Computed values

compound, space group, functional, enthalpy of formation [eV/atom]
AuAlCr4S8, F-43m, DFT-PBE, -0.70